First-principles data

Ag1 Pt1 Sb2 Yb2 in P-4m2 by optB86b-vdW (remark: doubtful: it includes the strain energy of another functional's geometry) => E_mix (ref. YbPtSb and YbAgSb, both F-43m) 8.138 meV/atom
Yb4Ag3PtSb4 in P-43m by LAK (remark: doubtful: it includes the strain energy of another functional's geometry) => E_mix (ref. YbPtSb and YbAgSb, both F-43m) 8.925 meV/atom